First-principles data

| formula | symmetry | system | functional | remark | result |
|---|---|---|---|---|---|
| hexagonal GaN | - | Cd_Ga–Sn_Ga center, charge +1, spin 1/2, about Cs symmetry, nucleus: N with 3 Ga at 1.95 Å and 1 Cd at 2.25 Å, with the most spin | HSE06 | - | ¹⁴N isotropic hyperfine coupling constant 20.8 MHz; axial part b of the ¹⁴N hyperfine interaction (A∥ = a_iso + 2b) 27.7 MHz; ¹⁴N nuclear quadrupole coupling constant 3.90 MHz; η_EFG 0.01; net spin within the atom's Voronoi cell 0.573 electrons; integrated s spin density inside the atomic PAW sphere 0.015 electrons |
| sinoite (Si2N2O) | - | N_O–O_N center, charge +1, spin 1/2, about C1 symmetry, nucleus: N with 2 Si at 1.66 to 1.70 Å, part of the defect and with the most spin | HSE06 | - | ¹⁴N isotropic hyperfine coupling constant 27.5 MHz; axial part b of the ¹⁴N hyperfine interaction (A∥ = a_iso + 2b) 37.5 MHz; ¹⁴N nuclear quadrupole coupling constant 5.37 MHz; η_EFG 0.57; net spin within the atom's Voronoi cell 0.813 electrons; integrated s spin density inside the atomic PAW sphere 0.020 electrons |
| B4 ZnO | - | N_O–Li_i center, charge +1, spin 1/2, about Cs symmetry, nucleus: N with 4 Zn at 1.96 to 2.18 Å, part of the defect and with the most spin | HSE06 | - | ¹⁴N isotropic hyperfine coupling constant 21.7 MHz; axial part b of the ¹⁴N hyperfine interaction (A∥ = a_iso + 2b) 33.3 MHz; ¹⁴N nuclear quadrupole coupling constant 5.74 MHz; η_EFG 0.06; net spin within the atom's Voronoi cell 0.735 electrons; integrated s spin density inside the atomic PAW sphere 0.017 electrons |
| wurtzite AlN | - | Ge_Al–V_N center, charge -1, spin 1/2, about Cs symmetry, nucleus: N with 3 Al at 1.87 to 1.90 Å and 1 Ge at 2.01 Å, 4.37 Å from the atom with the most spin, mean of 2 alike | r2SCAN on HSE06 geometries | this charge is never the stable one; in a test radical the isotropic part was over 25% off the all-electron value | ¹⁴N isotropic hyperfine coupling constant 12.5 MHz; axial part b of the ¹⁴N hyperfine interaction (A∥ = a_iso + 2b) 1.30 MHz |
| hexagonal La2O3 | P-3m1 | Hf on La's site next to N on O's site, charge +1, spin 1/2, on the O site with 6 La at a mean 2.73 Å, about C1 symmetry, nucleus: N with 1 Hf at 2.32 Å, 1 O at 2.63 Å and 5 La at 2.65 to 3.28 Å, part of the defect and with the most spin | PBEsol on HSE06 geometries | this charge is never the stable one | ¹⁴N isotropic hyperfine coupling constant 16.0 MHz; axial part b of the ¹⁴N hyperfine interaction (A∥ = a_iso + 2b) 31.9 MHz; ¹⁴N nuclear quadrupole coupling constant 5.10 MHz; net spin within the atom's Voronoi cell 0.773 electrons |
| 4H-SiC | P63mc | Cl_C–N_i center, 4H polytype, charge -1, spin 1/2, on the hexagonal site of C, about Cs symmetry, nucleus: N with 3 Si at 1.77 to 1.85 Å, part of the defect, 4.09 Å from the atom with the most spin | PBEsol on HSE06 geometries | - | ¹⁴N isotropic hyperfine coupling constant 1.27 MHz; axial part b of the ¹⁴N hyperfine interaction (A∥ = a_iso + 2b) 0.42 MHz; ¹⁴N nuclear quadrupole coupling constant -1.85 MHz; net spin within the atom's Voronoi cell 0.007 electrons |
| c-BN | - | V_B–H_i center, charge -1, spin 1/2, about Cs symmetry, nucleus: N with 3 B at 1.48 to 1.50 Å, 2.77 Å from the atom with the most spin, mean of 2 alike | DD-PBE0 on HSE06 geometries | - | ¹⁴N isotropic hyperfine coupling constant 9.26 MHz; axial part b of the ¹⁴N hyperfine interaction (A∥ = a_iso + 2b) 4.52 MHz; ¹⁴N nuclear quadrupole coupling constant -2.41 MHz; net spin within the atom's Voronoi cell 0.078 electrons |
| beta-Ga2O3 | - | Mg_Ga–N_O center, charge +3, spin 1/2, on the O site with 3 Ga at a mean 1.91 Å and the Ga site with 6 O at a mean 2.00 Å, about C1 symmetry, nucleus: N with 2 O at 1.34 Å and 1 Ga at 2.17 Å, part of the defect and with the most spin | HSE06 | - | ¹⁴N isotropic hyperfine coupling constant 45.4 MHz; axial part b of the ¹⁴N hyperfine interaction (A∥ = a_iso + 2b) 38.4 MHz; ¹⁴N nuclear quadrupole coupling constant 4.42 MHz; η_EFG 0.41; net spin within the atom's Voronoi cell 0.635 electrons; integrated s spin density inside the atomic PAW sphere 0.024 electrons |
| β-Si3N4 | P63/m | B_Si–Ge_Si center, charge 0, spin 1/2, about Cs symmetry, nucleus: N with 3 Si at 1.74 to 1.75 Å, 2.81 Å from the atom with the most spin, mean of 2 alike | DD-PBE0 on HSE06 geometries | - | ¹⁴N isotropic hyperfine coupling constant 5.63 MHz; axial part b of the ¹⁴N hyperfine interaction (A∥ = a_iso + 2b) 4.63 MHz; ¹⁴N nuclear quadrupole coupling constant -1.53 MHz; net spin within the atom's Voronoi cell 0.079 electrons |
| monoclinic HfO2 | P21/c | N_O–Zr_Hf center, charge 0, spin 1/2, on the O site with 3 Hf at a mean 2.08 Å, about C1 symmetry, nucleus: N with 2 Hf at 2.10 to 2.11 Å and 1 Zr at 2.19 Å, part of the defect and with the most spin | DD-PBE0 on HSE06 geometries | this charge is never the stable one | ¹⁴N isotropic hyperfine coupling constant 15.4 MHz; axial part b of the ¹⁴N hyperfine interaction (A∥ = a_iso + 2b) 36.0 MHz; ¹⁴N nuclear quadrupole coupling constant 6.61 MHz; net spin within the atom's Voronoi cell 0.841 electrons |
| monoclinic ZrO2 | P21/c | N on O's site next to N on O's site, charge +2, spin 1, on the O site with 3 Zr at a mean 2.09 Å and the O site with 3 Zr at a mean 2.09 Å, about C1 symmetry, nucleus: N with 1 N at 1.26 Å and 2 Zr at 2.23 to 2.28 Å, part of the defect and with the most spin | DD-PBE0 on HSE06 geometries | the ground state is unsure | ¹⁴N isotropic hyperfine coupling constant 11.5 MHz; axial part b of the ¹⁴N hyperfine interaction (A∥ = a_iso + 2b) -11.1 MHz; net spin within the atom's Voronoi cell 0.833 electrons |
| α-Al2O3 | - | N_O–Cu_i center, charge -1, spin 1/2, about C1 symmetry, nucleus: N with 4 Al at 1.86 to 2.01 Å and 1 Cu at 1.93 Å, part of the defect, 3.79 Å from the atom with the most spin | PBEsol on HSE06 geometries | this charge is never the stable one | ¹⁴N isotropic hyperfine coupling constant 7.74 MHz; axial part b of the ¹⁴N hyperfine interaction (A∥ = a_iso + 2b) 0.64 MHz; ¹⁴N nuclear quadrupole coupling constant -0.57 MHz; net spin within the atom's Voronoi cell 0.011 electrons |